r²SCAN on r²SCAN+rVV10 geometries predicts that one N2 molecule in normal-density amorphous SiO₂ generated by bond switching (one amorphous cell, at its Si10O10 ring bottleneck, nearest atom 2.62 Å from the center in the gas-free matrix, minimum penetrant–matrix distance N–O 2.61 Å) (remark: the same calculation in r2SCAN+rVV10 missed its lab check on average over such films; the glass is a bond-switching model) has an activation energy for permeation, from the gas phase to the top of the easiest path through the glass of 0.50 eV and a percolation barrier for diffusion through the glass, measured from the deepest site of 0.58 eV.